Computed values

We ran optPBE-vdW on PbZnS2 (space group Pmn21) and found that its frequency of the lowest Γ-point optical mode (negative values denote imaginary frequencies) is 28.89 cm-1.
We ran DD-r²SCANH on ZnCd₄S₂Se₃ (space group R3m) and found that its calculated band gap is 1.96 eV.
When Pd2AuZn3 (space group P4/mmm) is calculated with vdW-DF3-opt1, the density of states within about 0.2 eV of the Fermi energy is 0.277 states/eV per atom.
When Hf2CSn MAX phase (space group P63/mmc) (+6.75% shear strain between [1-100] and [0001]) is calculated with PBEsol, the frequency of the lowest Γ-point optical mode (negative values denote imaginary frequencies) is 40.73 cm-1.
We ran LDA on V₆CN₂ (space group P3̄1m) and found that its enthalpy of formation is -1.03 eV atom⁻¹.
When chalcopyrite CGSe is calculated with PET-OMAD-S (machine-learned potential), the bulk elastic modulus is 67 GPa. Experimentally, it has a bulk modulus of 71 GPa (chalcopyrite).
When In6GaAs3Sb4 (space group Cm) is calculated with r2SCAN (remark: without LO-TO splitting), the highest optical phonon frequency at Γ is 228 cm-1.
When InAlGa₃PAs₄ (space group Cm) is calculated with optPBE-vdW (remark: doubtful: it includes the strain energy of another functional's geometry), the formation energy referenced to the Cm phases of InAl₄PAs₄ and InGa₄PAs₄ is -3.177 meV per atom.
When VMnGa (space group I4mm) is calculated with PET-OMat-S (machine-learned potential), the cell volume per atom is 12.9 Å³ per atom.
When NbIr₃ (space group Pm3̄m) (pressurized to 2 GPa) is calculated with PBEsol, the density of states within about 0.2 eV of the Fermi energy is 0.390 states/eV per atom and the Fermi velocity averaged over the Fermi surface is 6.113 10⁵ m/s.
We ran PBEsol on GaAl₅N₄P₂ (space group P3m1) and found that its bulk elastic modulus is 138 GPa.
When orthorhombic perovskite potassium metaniobate (+2.4% isotropic strain within the (001) plane) is calculated with r2SCAN, the energy relative to the unstrained structure is 15.20 meV per atom and the mean in-plane stress (negative in compression) is 7.484 GPa.
We ran GFN1-xTB (tight binding) on SiGe (space group P6̄m2) (under +1.2% shear between [0001] and [112̄0]) and found that its frequency of the lowest Γ-point optical mode (negative values denote imaginary frequencies) is 49.79 cm-1.
When EuPtSn2Si (space group I4mm) is calculated with PET-OMat-S (machine-learned potential), the c44 is 30.25 GPa, the Hill-averaged Poisson ratio is 0.345, the polycrystalline longitudinal elastic wave velocity vl is 3.578 km s⁻¹, the transverse elastic wave velocity in the polycrystal is 1.740 km s⁻¹ and the Debye temperature (elastic) is 203.8 K.
When Sr₂Hg₂PAs (space group P6̄m2) is calculated with vdW-DF-C09, the cell volume per atom is 25.2 Å³ per atom.
When CuCd₂InS₄ (space group I4̄2m) is calculated with HSE06 (remark: without LO-TO splitting), the highest optical phonon frequency at Γ is 314 cm-1.
We ran r2SCAN on Mg₃Zn₂Te₅ (space group I4̄m2) ([001] axis strained by +2.25%, remaining dimensions unchanged) and found that its mean NN distance is 2.739 Å, its distance from tellurium to the closest atom in its first coordination shell is 2.694 Å and its distance from Te to its farthest first-shell neighbor is 2.808 Å.
When PtNiCuAl₃ (space group P3m1) (-2.4% uniaxial deformation along [11̄00]) is calculated with EAM (force field), the energy relative to the unstrained structure is -3.311 meV per atom and the axial stress under uniaxial loading (tensile positive) is 1.099 GPa.
We ran optB88-vdW on BiSO (space group I4/mmm) and found that its enthalpy of formation is -0.98 eV atom⁻¹.
When Rb2VF4 (space group I4/mmm) (-1% biaxial strain in the (001) plane) is calculated with WC, the calculated band gap is 1.08 eV.
We ran r2SCAN on BaCu₂GeS₃Se (space group P1) (+2% biaxial strain in (100), no Poisson relaxation) and found that its calculated band gap is 1.14 eV.
When CrPd₂Ni₃P₃ (space group Amm2) is calculated with r2SCAN, the density of states within about 0.4 eV of the Fermi energy is 0.405 states/eV per atom, the near-EF spin polarization is -10.56 %, the highest Gamma-point phonon wavenumber of the calculated cell is 371.5 cm-1, the largest on-site spin moment is 2.440 μB and the formation energy referenced to the P6̄2m phases of PdNiP and CrNiP is -6.281 meV per atom.
We ran BLYP on ScIn₂AlN₄ (space group R3̄m) and found that its calculated minimum direct band gap is 1.846 eV.
When In₃Al₂As₃Sb₂ (space group R3m) (+3% biaxial strain in (101̄0), no Poisson relaxation) is calculated with r2SCAN, the energy relative to the unstrained structure is 20.09 meV per atom and the mean in-plane stress (negative in compression) is 3.494 GPa.